compound; case; theory; remark; position of the +1/0 charge transition level relative to the valence-band maximum of 4H-SiC [eV]
P_C with added H near the interface of SiO2 on the 4H polytype of SiC, (11-20) face; 2.1 Å into the 4H-SiC from interface 1; TASK; "one site in one model; a metastable level in HSE06; its depth differs with its charge; the same calculation in HSE06 missed its lab check"; 0.33